According to r²SCAN, a neutral Nb-site vacancy (VNb) (site 2 of 6) in orthorhombic PtWNb₁₄ [Cmmm] (pure-element reservoirs, 32-atom supercell) has a formation energy of 2.97 eV. According to rMS-RPBEl, a neutral Pd vacancy in Ti2Pt2Pd [P4/mbm] (30-atom cell, from the pure elements) (remark: doubtful: it includes the strain energy of another functional's geometry) has a formation energy of 2.41 eV. At the GGA-PBEsol level, a neutral Tl-on-Y antisite defect (TlY) in cubic TlHgYMg [F-43m] (pure-element reservoirs, 32-atom supercell) (remark: doubtful) shows a formation energy of 1.94 eV. At the r2SCAN+SOC level, a neutral Hf vacancy (site 2 of 5) in Hf8C3N3 [P-1] (28-atom cell, from the pure elements) (remark: doubtful: it includes the strain energy of another functional's geometry) shows a formation energy of 3.21 eV. At the PET-OMat-S (machine-learned potential) level, a neutral Se-site vacancy (VSe) (site 3 of 3) in orthorhombic ordered MoS₀.₅Se₁.₅ [Pmm2] (pure-element reservoirs, 48-atom supercell) (remark: doubtful: it includes the strain energy of another functional's geometry) shows a formation energy of 2.64 eV. According to r²SCAN, a neutral Cr vacancy (14-fold site) in V2Cr3 [I4/mmm] (25-atom cell, V-rich) has a formation energy of 3.37 eV. According to HSE, a neutral Si vacancy (5-fold site) in Ca2Rh4AlSi3 [P-4m2] (40-atom cell, from the pure elements) (remark: doubtful: it includes the strain energy of another functional's geometry) has a formation energy of 3.28 eV. According to LAK, a neutral vanadium-site vacancy (v_V) in cubic W₂VNb [F-43m] (pure-element reservoirs, 32-atom supercell) (remark: doubtful: it includes the strain energy of another functional's geometry) has a formation energy of 2.91 eV. According to SevenNet-l3i5 (machine-learned potential), a neutral K-on-Na antisite defect (KNa) in tetragonal NaKS [P4/nmm] (pure-element reservoirs, 24-atom supercell) has a formation energy of 0.48 eV. At the PET-OMat-S (machine-learned potential) level, a neutral P-on-Ga antisite defect (PGa) (site 7 of 8) in monoclinic Ga₈PAs₆Sb [Pm] (pure-element reservoirs, 32-atom supercell) shows a formation energy of 2.10 eV. According to HSE, a neutral As vacancy in InAl4P4As [R3m] (40-atom cell, from the pure elements) (remark: doubtful: it includes the strain energy of another functional's geometry) has a formation energy of 4.41 eV. At the vdW-DF3-opt1 level, a neutral La interstitial (Laᵢ) in hexagonal Sn₆Ta₆La [P6/mmm] (pure-element reservoirs, 26-atom supercell) (remark: doubtful: it includes the strain energy of another functional's geometry) shows a formation energy of 2.35 eV. According to AM05, a neutral In-site vacancy (VIn) (site 2 of 4) in trigonal In₄N₃P [P3m1] (pure-element reservoirs, 32-atom supercell) (remark: doubtful: it includes the strain energy of another functional's geometry) has a formation energy of 4.67 eV. According to r²SCAN, a neutral Ge-site vacancy (VGe) (site 3 of 3) in monoclinic Sn₂Si₆C₅Ge₃ [Pm] (pure-element reservoirs, 32-atom supercell) has a formation energy of 1.01 eV. At the GGA-PBEsol level, a neutral Cu-on-Au antisite in Pd5Au2Cu [I4/mmm] (32-atom cell, from the pure elements) shows a formation energy of 0.11 eV. According to r²SCAN, a neutral Ag-on-Sn antisite defect (AgSn) (site 2 of 3) in tetragonal Sn₄CuAg₃La₂ [P-4m2] (pure-element reservoirs, 30-atom supercell) has a formation energy of 0.30 eV. According to TM, a neutral H interstitial (Hᵢ) in orthorhombic Pt₂Ta [Immm] (Ta-rich limit, 27-atom supercell) (remark: doubtful: it includes the strain energy of another functional's geometry) has a formation energy of 0.53 eV. According to LDA, a neutral Zr-site vacancy (VZr) (site 3 of 4) in triclinic Zr₄Pb₃CaO₁₂ [P1] (pure-element reservoirs, 40-atom supercell) (remark: doubtful: it includes the strain energy of another functional's geometry) has a formation energy of 12.68 eV. According to GGA-PBEsol, a neutral Sc-site vacancy (VSc) (3-fold site) in hexagonal Ir₃Sc₅ [P6₃/mcm] (Sc-rich limit, 32-atom supercell) has a formation energy of 3.37 eV. According to r²SCAN, a neutral Cu-site vacancy (VCu) (site 2 of 2) in hexagonal ordered Cu₃In₀.₅Ga₀.₅ [P-6m2] (pure-element reservoirs, 24-atom supercell) has a formation energy of 0.61 eV. According to r2SCAN+rVV10, a neutral Hf-site vacancy (VHf) in orthorhombic HfInAgS₄ [Imma] (pure-element reservoirs, 56-atom supercell) has a formation energy of 9.45 eV. According to r²SCAN, a neutral Pt-on-Cu antisite defect (PtCu) in cubic Al₂CuPt [Fm-3m] (pure-element reservoirs, 32-atom supercell) has a formation energy of -1.18 eV. According to r²SCAN, a neutral Br-site vacancy (VBr) (site 3 of 3) in monoclinic Sr₄SbBr₅ [C2/m] (pure-element reservoirs, 30-atom supercell) has a formation energy of 4.43 eV. According to rVV10, a neutral S-site vacancy (VS) (site 3 of 4) in trigonal W₂S₂SeTe [P3m1] (pure-element reservoirs, 36-atom supercell) has a formation energy of 3.63 eV. At the HSE level, a neutral Sn-site vacancy (VSn) in tetragonal SnZn₂SiN₄ [I-4] (pure-element reservoirs, 40-atom supercell) (remark: doubtful: it includes the strain energy of another functional's geometry) shows a formation energy of 6.94 eV. According to PET-OMat-S (machine-learned potential), a neutral Mg-site vacancy (VMg) in hexagonal Rh₂Sc₃Mg₃ [P-62m] (pure-element reservoirs, 24-atom supercell) has a formation energy of 1.08 eV. According to WC, a neutral O-site vacancy (VO) (5-fold site) in hexagonal Bi₃Ca₅O₁₂ [P-62m] (pure-element reservoirs, 40-atom supercell) (remark: doubtful: it includes the strain energy of another functional's geometry) has a formation energy of 1.98 eV. At the r²SCAN level, a neutral La-site vacancy (VLa) in orthorhombic NiLaO₃ [Imma] (pure-element reservoirs, 40-atom supercell) shows a formation energy of 11.86 eV. At the r²SCAN level, a neutral In vacancy (11-fold site) in MgIn8Bi6 [R-3] (30-atom cell, from the pure elements) shows a formation energy of 0.01 eV. According to HSE, a neutral Sb-site vacancy (VSb) in orthorhombic ordered AlAs₀.₇₅Sb₀.₂₅ [I2₁2₁2₁] (pure-element reservoirs, 32-atom supercell) (remark: doubtful: it includes the strain energy of another functional's geometry) has a formation energy of 3.75 eV. According to rMS-RPBEl, a neutral Ti-site vacancy (VTi) (site 1 of 3) in monoclinic Ti₃GeO₈ [P2] (pure-element reservoirs, 24-atom supercell) (remark: doubtful: it includes the strain energy of another functional's geometry) has a formation energy of 14.61 eV. According to r2SCAN+D3(BJ), a neutral Zr-on-Se antisite (4-fold site) in ScZr4Se8 [R-3m] (26-atom cell, from the pure elements) has a formation energy of 3.80 eV.